Compound  Space group  Functional  Result
cubic Gd-Ag-Hg compound Gd₂AgHg  No. 225  r²SCAN  color coordinate L* 75; CIE 1976 a* coordinate -7; color parameter b* 7; chroma (C*_ab) 10
MgSi23  Pm-3n  r²SCAN  nearest-neighbour spacing d(Si–Si) 2.36 Å; d_NN(Mg–Si) 3.23 Å